DFT results

Within HSE06, tetragonal GaAgY$_{2}$ (P4/mmm) (cell parameters taken from Y$_{2}$CuGa) is found to have a calculated band gap of 0.00 eV. trigonal Mn$_{3}$LiS$_{4}$F$_{2}$ (P-3m1) (uniaxial [11-20] strain of +2%, laterally clamped) was studied in LDA, where its calculated band gap equals 0.00 eV.